{"compound": "Mn2 cluster adsorbed on the bare TiN(111) surface with Ti termination", "system": "lowest-energy structure found, unreacted with the surface", "method": "DFT (PBEsol)", "remark": "the same calculation in r2SCAN+rVV10 missed its lab check; the slab's magnetism may be an artefact", "average adatom–adatom binding energy per atom of the cluster, isolated-adatom reference (positive = attractive) [eV]": 0.17, "E_(N−1) + E1 − EN (adsorbed clusters and isolated adatom) [eV]": 0.34, "per-atom atomization energy of the supported cluster, to free atoms and the bare surface [eV]": 3.63}
{"compound": "Au_4 on hydroxylated α-Al₂O₃(0001) (15.3 bridging OH nm⁻²)", "system": "lowest-energy structure found, unreacted with the surface", "method": "HSE06+D3(BJ)//r2SCAN+rVV10", "remark": "the same calculation in r2SCAN+rVV10 missed its lab check", "average adatom–adatom binding energy per atom of the cluster, isolated-adatom reference (positive = attractive) [eV]": 1.28, "per-atom atomization energy of the supported cluster, to free atoms and the bare surface [eV]": 2.06, "binding energy relative to separate adsorbed clusters of 2 and 2 atoms (positive if bound) [eV]": 0.79}